Simulation summary

Q: What does SevenNet-l3i5+D3(BJ) (machine-learned potential) give for MgCdZnO₃ (P2₁/m) (remark: without LO-TO splitting)?
A: The highest phonon wavenumber at q = 0 (without LO–TO splitting) is 528 cm⁻¹.